[HSE06] BiIn3Te2 (I4/mmm): calculated E_g = 0.00 eV